Relaxed structures from a DFT study of interstitial Ge at the perfect screw dislocation in Si (Fd-3m)

They can include metastable forms and reference structures, such as a clean host or a free molecule. Learned potentials proposed many of the starting structures, and made any amorphous part.

The defect in the dipole's cell (GeSi576), relaxed in r2SCAN:
577
Lattice="20.3435 -18.8596 1.9249 19.8426 18.8596 -1.9245 0 0 15.3992" pbc="T T T"
Si 28.891 9.817 -0.956
Si 13.286 8.963 -0.694
Si 26.658 9.074 -0.736
Si 13.281 6.608 -0.629
Si 15.506 9.77 -0.552
Si 24.411 13.015 -0.576
Si 17.764 5.875 -0.464
Si 24.442 5.924 -0.537
Si 19.982 6.683 -0.454
Si 19.975 9.04 -0.494
Si 22.195 9.846 -0.537
Si 15.506 12.128 -0.517
Si 22.19 12.205 -0.483
Si 17.723 12.933 -0.441
Si 17.791 3.521 -0.326
Si 17.703 15.289 -0.307
Si 19.913 16.106 -0.287
Si 26.718 -0.377 0.038
Si 32.534 0.348 0.047
Si 15.733 0.361 -0.035
Si 39.059 0.387 0.01
Si 19.848 18.457 -0.04
Si 5.596 0.442 0.082
Si 24.647 -3.505 0.392
Si 13.504 -2.812 0.357
Si 5.486 2.786 0.358
Si 34.529 3.483 0.403
Si 26.867 -2.7 0.543
Si 32.307 2.68 0.538
Si 11.319 -3.702 0.643
Si 28.794 0.497 0.642
Si 7.718 3.508 0.607
Si 11.307 -6.02 0.719
Si 7.711 5.882 0.702
Si 29.153 -6.67 0.84
Si 30.006 6.675 0.853
Si 30.016 9.033 0.925
Si 9.055 -6.684 1.044
Si 9.927 6.647 1.048
Si 9.928 9.01 0.969
Si 31.382 -5.943 1.201
Si 27.74 3.644 1.2
Si 27.762 5.978 1.153
Si 12.169 9.739 1.198
Si 25.543 9.86 1.231
Si 31.376 -3.584 1.292
Si 12.205 2.676 1.347
Si 14.413 5.838 1.34
Si 25.544 12.222 1.298
Si 6.763 -2.663 1.379
Si 16.634 6.642 1.437
Si 23.322 6.709 1.397
Si 16.629 8.999 1.389
Si 23.318 9.067 1.37
Si 18.849 9.805 1.431
Si 14.389 12.901 1.403
Si 4.544 -3.483 1.501
Si 25.555 2.786 1.531
Si 14.427 3.481 1.487
Si 21.103 5.905 1.477
Si 18.842 12.16 1.476
Si 21.058 12.969 1.466
Si 33.596 -2.805 1.55
Si 10.285 -0.549 1.602
Si 18.912 2.735 1.632
Si 21.122 3.548 1.606
Si 21.03 15.323 1.609
Si 25.497 0.427 1.842
Si 33.601 -0.461 1.931
Si 16.779 -0.433 1.945
Si 23.332 -0.384 1.916
Si 2.196 0.418 1.909
Si 12.405 0.352 1.88
Si 18.984 0.384 1.889
Si 6.676 -0.339 2.028
Si 35.786 0.363 1.963
Si 19.158 -16.12 2.184
Si 21.369 -15.305 2.203
Si 21.278 -3.541 2.205
Si 16.832 -2.785 2.18
Si 21.348 -12.95 2.333
Si 19.09 -6.7 2.336
Si 21.308 -5.894 2.346
Si 14.62 -3.59 2.287
Si 23.487 -2.726 2.25
Si 35.667 2.71 2.275
Si 4.361 3.575 2.285
Si 16.886 -12.215 2.377
Si 23.567 -12.147 2.407
Si 16.878 -9.858 2.425
Si 23.567 -9.789 2.438
Si 19.099 -9.055 2.38
Si 14.632 -5.944 2.419
Si 14.663 -13.016 2.471
Si 25.793 -6.627 2.511
Si 10.155 -2.772 2.511
Si 12.411 -9.091 2.624
Si 25.787 -8.983 2.575
Si 12.416 -6.742 2.63
Si 28.043 -3.49 2.58
Si 31.145 3.502 2.573
Si 28.031 -5.86 2.701
Si 8.813 2.866 2.654
Si 31.147 5.863 2.705
Si 8.711 0.561 2.932
Si 28.89 9.835 2.901
Si 7.935 -5.863 3.036
Si 28.733 0.615 3.043
Si 11.061 5.843 3.041
Si 32.524 -6.776 3.121
Si 28.884 2.927 3.097
Si 26.653 6.728 3.129
Si 26.658 9.083 3.13
Si 7.946 -3.495 3.155
Si 30.255 -2.769 3.203
Si 11.062 3.478 3.181
Si 13.29 6.616 3.229
Si 13.289 8.971 3.164
Si 24.434 5.935 3.319
Si 15.51 9.771 3.301
Si 22.193 9.839 3.31
Si 15.508 12.127 3.336
Si 24.409 13.003 3.264
Si 24.436 3.579 3.445
Si 17.758 5.868 3.385
Si 19.977 6.677 3.393
Si 19.972 9.033 3.354
Si 22.188 12.197 3.364
Si 17.725 12.934 3.413
Si 34.721 -3.603 3.461
Si 3.396 -2.716 3.484
Si 15.564 2.697 3.471
Si 17.78 3.511 3.521
Si 17.701 15.289 3.548
Si 36.933 -2.789 3.564
Si 22.228 2.77 3.555
Si 19.91 16.106 3.57
Si 3.241 -0.377 3.824
Si 20.079 -0.405 3.846
Si 36.923 -0.437 3.829
Si 26.699 -0.34 3.769
Si 15.607 0.355 3.824
Si 22.258 0.42 3.812
Si 19.852 18.456 3.85
Si 13.382 -0.46 3.928
Si 5.407 0.437 3.9
Si 32.514 0.369 3.896
Si 39.114 0.386 3.86
Si 22.494 -16.092 4.103
Si 18.039 -15.339 4.145
Si 17.948 -3.571 4.122
Si 20.156 -2.755 4.097
Si 24.631 -3.491 4.238
Si 13.492 -2.803 4.206
Si 30.401 -0.559 4.16
Si 5.473 2.794 4.21
Si 18.012 -12.984 4.281
Si 24.688 -12.932 4.334
Si 20.231 -12.177 4.269
Si 20.222 -9.821 4.308
Si 22.444 -9.018 4.349
Si 15.755 -6.726 4.332
Si 22.437 -6.66 4.296
Si 17.972 -5.925 4.254
Si 34.526 3.493 4.257
Si 13.538 -12.236 4.441
Si 15.758 -9.082 4.365
Si 24.659 -5.853 4.391
Si 26.849 -2.671 4.36
Si 32.302 2.694 4.397
Si 26.911 -12.152 4.505
Si 13.538 -9.884 4.503
Si 26.912 -9.798 4.516
Si 11.259 -3.525 4.457
Si 7.658 3.683 4.494
Si 11.266 -5.899 4.555
Si 7.67 6.001 4.567
Si 29.15 -6.692 4.687
Si 30.013 6.668 4.694
Si 29.142 -9.05 4.762
Si 9.932 9.016 4.817
Si 30.018 9.028 4.767
Si 9.05 -6.662 4.903
Si 9.924 6.66 4.892
Si 31.403 -6.028 5.013
Si 27.778 5.949 5.024
Si 31.41 -3.704 5.077
Si 27.767 3.601 5.095
Si 12.167 9.751 5.057
Si 25.53 9.877 5.082
Si 6.773 -2.694 5.2
Si 12.216 2.646 5.227
Si 14.413 5.825 5.196
Si 16.631 8.995 5.241
Si 23.312 9.07 5.222
Si 25.531 12.23 5.152
Si 4.551 -3.5 5.34
Si 14.437 3.464 5.347
Si 21.096 5.909 5.329
Si 16.635 6.636 5.29
Si 23.313 6.714 5.25
Si 18.852 9.802 5.282
Si 18.847 12.159 5.327
Si 14.387 12.905 5.253
Si 21.066 12.97 5.316
Si 33.595 -2.814 5.384
Si 25.558 2.801 5.37
Si 8.691 0.531 5.453
Si 18.903 2.737 5.482
Si 21.112 3.554 5.46
Si 21.042 15.327 5.457
Si 33.66 -0.456 5.728
Si 6.572 -0.371 5.734
Si 18.961 0.385 5.726
Si 25.581 0.448 5.656
Si 16.774 -0.435 5.755
Si 23.388 -0.373 5.751
Si 2.209 0.416 5.816
Si 35.829 0.36 5.788
Si 12.304 0.322 5.876
Si 19.17 -16.123 6.033
Si 16.825 -2.785 6.024
Si 21.38 -15.312 6.051
Si 14.615 -3.593 6.134
Si 21.278 -3.534 6.057
Si 23.489 -2.716 6.103
Si 35.676 2.702 6.115
Si 4.359 3.573 6.142
Si 21.355 -12.957 6.183
Si 16.885 -12.209 6.229
Si 19.099 -9.051 6.233
Si 19.09 -6.696 6.19
Si 21.309 -5.889 6.197
Si 14.663 -13.01 6.328
Si 23.574 -12.156 6.258
Si 16.878 -9.853 6.277
Si 23.565 -9.8 6.288
Si 14.632 -5.947 6.261
Si 12.407 -9.083 6.446
Si 25.792 -9.021 6.418
Si 12.409 -6.727 6.433
Si 25.784 -6.659 6.353
Si 28.002 -3.517 6.392
Si 8.822 2.754 6.361
Si 31.12 3.491 6.429
Si 28.01 -5.881 6.539
Si 10.165 -2.882 6.505
Si 30.362 -0.593 6.642
Si 31.134 5.859 6.556
Si 28.89 9.823 6.748
Si 10.269 -0.577 6.781
Si 7.918 -5.859 6.895
Si 30.247 -2.901 6.917
Si 11.044 5.843 6.885
Si 32.518 -6.762 6.983
Si 7.917 -3.494 7.035
Si 28.88 2.823 6.991
Si 11.031 3.476 7.004
Si 26.641 6.754 6.961
Si 13.286 8.963 7.012
Si 26.651 9.096 6.97
Si 13.281 6.607 7.075
Si 15.506 9.769 7.149
Si 24.413 13.012 7.126
Si 17.766 5.874 7.24
Si 24.432 5.939 7.167
Si 19.976 9.039 7.209
Si 22.197 9.845 7.166
Si 15.505 12.128 7.184
Si 22.191 12.203 7.219
Si 34.712 -3.599 7.304
Si 3.415 -2.718 7.328
Si 15.584 2.703 7.334
Si 24.443 3.585 7.294
Si 19.984 6.682 7.25
Si 17.723 12.932 7.26
Si 36.922 -2.789 7.416
Si 22.233 2.772 7.4
Si 17.794 3.521 7.382
Si 17.701 15.287 7.393
Si 19.911 16.105 7.414
Si 26.591 -0.383 7.643
Si 32.377 0.318 7.593
Si 22.258 0.419 7.639
Si 13.572 -0.452 7.749
Si 3.377 -0.376 7.689
Si 20.062 -0.402 7.687
Si 36.877 -0.44 7.695
Si 15.738 0.362 7.673
Si 39.065 0.385 7.719
Si 28.687 0.588 7.75
Si 19.846 18.456 7.668
Si 5.6 0.442 7.785
Si 20.153 -2.753 7.948
Si 22.491 -16.091 7.966
Si 18.042 -15.338 7.989
Si 17.942 -3.565 7.972
Si 18.013 -12.984 8.127
Si 20.231 -12.18 8.114
Si 22.434 -6.666 8.145
Si 17.966 -5.921 8.105
Si 24.627 -3.509 8.082
Si 13.506 -2.811 8.059
Si 5.487 2.786 8.06
Si 34.518 3.47 8.091
Si 24.689 -12.932 8.195
Si 20.222 -9.825 8.156
Si 15.753 -9.08 8.217
Si 22.443 -9.022 8.196
Si 15.747 -6.723 8.184
Si 24.655 -5.868 8.234
Si 26.843 -2.699 8.206
Si 32.296 2.649 8.212
Si 13.524 -12.225 8.29
Si 11.321 -3.699 8.344
Si 7.719 3.508 8.308
Si 26.905 -12.135 8.403
Si 13.524 -9.861 8.35
Si 26.907 -9.786 8.393
Si 11.308 -6.017 8.419
Si 7.712 5.882 8.402
Si 29.145 -6.69 8.529
Si 30.016 6.675 8.549
Si 29.144 -9.049 8.612
Si 30.023 9.034 8.622
Si 9.056 -6.679 8.746
Si 9.927 6.65 8.749
Si 9.927 9.013 8.669
Si 31.377 -5.964 8.857
Si 31.376 -3.615 8.911
Si 27.757 3.697 8.918
Si 27.762 6.015 8.86
Si 12.162 9.758 8.895
Si 25.543 9.865 8.942
Si 12.205 2.677 9.049
Si 14.412 5.841 9.045
Si 25.544 12.225 9.004
Si 6.764 -2.663 9.08
Si 16.634 6.644 9.139
Si 23.324 6.712 9.107
Si 16.628 9.001 9.091
Si 23.319 9.069 9.075
Si 18.848 9.806 9.133
Si 14.381 12.91 9.098
Si 4.546 -3.485 9.202
Si 33.58 -2.819 9.229
Si 25.572 2.802 9.213
Si 14.427 3.484 9.191
Si 21.106 5.905 9.184
Si 18.84 12.161 9.178
Si 21.058 12.968 9.167
Si 10.287 -0.548 9.303
Si 18.921 2.736 9.34
Si 21.133 3.549 9.319
Si 21.029 15.322 9.309
Si 33.483 -0.471 9.518
Si 25.492 0.442 9.516
Si 23.33 -0.378 9.609
Si 2.194 0.417 9.613
Si 12.406 0.354 9.583
Si 18.989 0.386 9.613
Si 35.705 0.352 9.624
Si 16.783 -0.432 9.659
Si 6.679 -0.339 9.73
Si 19.157 -16.122 9.886
Si 21.368 -15.306 9.905
Si 21.281 -3.539 9.905
Si 16.834 -2.784 9.886
Si 23.491 -2.719 9.949
Si 21.346 -12.952 10.034
Si 19.091 -6.7 10.037
Si 21.309 -5.893 10.046
Si 14.622 -3.588 9.99
Si 35.649 2.699 9.967
Si 4.361 3.575 9.986
Si 16.88 -12.22 10.075
Si 23.564 -12.151 10.108
Si 16.875 -9.862 10.124
Si 23.563 -9.795 10.138
Si 19.097 -9.057 10.081
Si 14.634 -5.943 10.12
Si 28.763 0.585 10.149
Si 14.655 -13.025 10.166
Si 25.782 -6.641 10.205
Si 28.007 -3.527 10.243
Si 10.156 -2.771 10.212
Si 31.153 3.485 10.249
Si 12.415 -9.087 10.324
Si 25.782 -8.993 10.274
Si 12.419 -6.739 10.331
Si 28.018 -5.887 10.388
Si 8.814 2.867 10.355
Si 31.152 5.85 10.402
Si 8.713 0.562 10.633
Si 28.895 9.831 10.602
Si 7.936 -5.862 10.738
Si 28.92 2.838 10.743
Si 11.06 5.848 10.742
Si 32.509 -6.75 10.814
Si 30.246 -2.907 10.818
Si 26.664 6.727 10.846
Si 26.663 9.082 10.84
Si 7.948 -3.494 10.857
Si 11.061 3.482 10.882
Si 13.286 6.629 10.929
Si 13.282 8.99 10.865
Si 24.446 5.932 11.025
Si 15.506 9.779 10.999
Si 22.192 9.841 11.014
Si 15.5 12.136 11.034
Si 24.408 13.004 10.968
Si 17.758 5.869 11.087
Si 19.977 6.678 11.097
Si 19.972 9.034 11.056
Si 22.188 12.198 11.066
Si 17.718 12.94 11.11
Si 34.709 -3.592 11.154
Si 3.395 -2.717 11.184
Si 30.34 -0.633 11.245
Si 15.566 2.696 11.173
Si 17.782 3.512 11.224
Si 24.476 3.576 11.152
Si 17.693 15.296 11.245
Si 36.921 -2.786 11.258
Si 26.829 -0.327 11.342
Si 22.261 2.769 11.261
Si 19.904 16.109 11.267
Si 3.243 -0.377 11.524
Si 36.861 -0.434 11.507
Si 15.606 0.355 11.53
Si 22.315 0.419 11.537
Si 39.072 0.384 11.548
Si 19.834 18.459 11.536
Si 13.381 -0.46 11.631
Si 20.119 -0.4 11.562
Si 5.407 0.438 11.6
Si 32.468 0.356 11.563
Si 22.493 -16.093 11.804
Si 18.025 -15.347 11.841
Si 17.957 -3.569 11.824
Si 20.169 -2.752 11.802
Si 24.656 -3.477 11.931
Si 13.492 -2.803 11.908
Si 5.473 2.796 11.91
Si 18.004 -12.989 11.98
Si 24.688 -12.931 12.035
Si 20.226 -12.18 11.968
Si 20.222 -9.821 12.008
Si 22.446 -9.015 12.049
Si 15.758 -6.726 12.032
Si 22.445 -6.654 11.996
Si 17.977 -5.923 11.956
Si 26.882 -2.648 12.037
Si 34.514 3.484 11.954
Si 13.538 -12.241 12.138
Si 15.759 -9.083 12.065
Si 24.671 -5.844 12.089
Si 32.281 2.686 12.094
Si 26.912 -12.15 12.205
Si 13.54 -9.887 12.202
Si 26.912 -9.794 12.217
Si 11.26 -3.525 12.158
Si 7.658 3.685 12.194
Si 11.268 -5.899 12.255
Si 7.671 6.004 12.268
Si 29.147 -6.682 12.387
Si 30.025 6.655 12.398
Si 29.142 -9.042 12.463
Si 9.931 9.026 12.519
Si 30.023 9.017 12.466
Si 9.053 -6.665 12.603
Si 9.924 6.667 12.593
Si 31.393 -5.994 12.717
Si 27.805 5.894 12.719
Si 31.404 -3.661 12.782
Si 27.841 3.525 12.808
Si 12.162 9.775 12.761
Si 25.533 9.874 12.786
Si 6.772 -2.694 12.9
Si 12.214 2.647 12.925
Si 14.411 5.828 12.891
Si 16.628 8.999 12.938
Si 23.315 9.067 12.923
Si 25.532 12.228 12.855
Si 4.551 -3.499 13.041
Si 14.434 3.467 13.043
Si 21.1 5.907 13.028
Si 16.632 6.64 12.988
Si 23.318 6.709 12.952
Si 18.849 9.806 12.98
Si 18.844 12.163 13.024
Si 14.383 12.914 12.955
Si 21.063 12.973 13.014
Si 33.594 -2.81 13.088
Si 25.613 2.792 13.08
Si 8.691 0.532 13.152
Ge 29.923 0.669 13.178
Si 18.912 2.736 13.18
Si 21.124 3.551 13.157
Si 21.039 15.33 13.153
Si 25.78 0.447 13.345
Si 33.591 -0.461 13.44
Si 6.572 -0.37 13.433
Si 18.974 0.385 13.427
Si 16.784 -0.436 13.454
Si 23.524 -0.365 13.456
Si 2.197 0.417 13.508
Si 35.778 0.355 13.481
Si 12.299 0.322 13.575
Si 19.159 -16.124 13.73
Si 21.373 -15.314 13.75
Si 16.828 -2.785 13.723
Si 14.617 -3.594 13.833
Si 21.303 -3.524 13.757
Si 23.524 -2.709 13.805
Si 35.664 2.7 13.814
Si 4.358 3.575 13.84
Si 21.353 -12.957 13.881
Si 16.88 -12.213 13.929
Si 19.101 -9.049 13.933
Si 19.099 -6.692 13.89
Si 21.32 -5.882 13.898
Si 14.657 -13.015 14.029
Si 23.573 -12.153 13.957
Si 16.879 -9.854 13.977
Si 23.568 -9.796 13.987
Si 14.634 -5.948 13.96
Si 12.41 -9.087 14.145
Si 25.796 -9.012 14.119
Si 12.41 -6.73 14.132
Si 25.794 -6.648 14.055
Si 28.009 -3.487 14.103
Si 8.822 2.754 14.06
Si 31.125 3.482 14.132
Si 28.02 -5.859 14.242
Si 10.164 -2.882 14.204
Si 31.135 5.856 14.275
Si 10.266 -0.577 14.481
Si 7.918 -5.86 14.594
Si 11.043 5.844 14.583
Si 26.656 6.725 14.649
Si 32.506 -6.729 14.697
Si 7.916 -3.495 14.734
Si 30.261 -2.92 14.668
Si 28.944 2.634 14.722
Si 11.03 3.477 14.702
Si 34.711 -3.591 15.014
Si 3.413 -2.716 15.026
Si 30.491 -0.657 15.04
Si 15.582 2.702 15.027
Si 24.457 3.567 14.991
Si 36.922 -2.783 15.117
Si 22.243 2.767 15.096
Si 22.31 0.413 15.321
Si 13.569 -0.454 15.444
Si 3.371 -0.373 15.382
Si 20.096 -0.402 15.375
Si 36.868 -0.433 15.384
Si 20.161 -2.752 15.643
Si 22.488 -16.089 15.662
Si 18.034 -15.342 15.689
Si 17.948 -3.563 15.668
Si 18.011 -12.987 15.826
Si 20.23 -12.18 15.813
Si 22.44 -6.664 15.846
Si 17.969 -5.92 15.803
Si 24.69 -12.929 15.893
Si 20.224 -9.824 15.855
Si 15.753 -9.08 15.916
Si 22.445 -9.02 15.896
Si 15.749 -6.723 15.882
Si 24.663 -5.863 15.938
Si 13.525 -12.229 15.994
Si 26.906 -12.129 16.103
Si 13.525 -9.864 16.05
Si 26.911 -9.778 16.094
Si 29.146 -9.035 16.316
